Calculated properties

gaseous Me2SO, name: dimethyl sulfoxide / G0W0@ωB97X-D3(BJ)//ωB97X-D3(BJ) (remark: not checked against measurements) / binding energy of occupied level 10, counted from the highest, with levels of like energy grouped: 23.5 eV / binding energy of occupied level 11, counted from the highest, with levels of like energy grouped: 25.2 eV / binding energy of occupied level 12, counted from the highest, with levels of like energy grouped: 31.0 eV
gaseous GeBr2I2, name: dibromodiiodogermane / G0W0@ωB97X-D3(BJ)//ωB97X-D3(BJ) (remark: not checked against measurements) / binding energy of occupied level 10, counted from the highest, with levels of like energy grouped: 21.6 eV / binding energy of occupied level 11, counted from the highest, with levels of like energy grouped: 22.2 eV / binding energy of occupied level 12, counted from the highest, with levels of like energy grouped: 24.4 eV / binding energy of occupied level 13, counted from the highest, with levels of like energy grouped: 25.0 eV
gaseous AsH2(NMe2), name: (dimethylamino)arsine / G0W0@ωB97X-D3(BJ)//ωB97X-D3(BJ) (remark: not checked against measurements) / binding energy of occupied level 10, counted from the highest, with levels of like energy grouped: 21.3 eV / binding energy of occupied level 11, counted from the highest, with levels of like energy grouped: 23.0 eV / binding energy of occupied level 12, counted from the highest, with levels of like energy grouped: 27.9 eV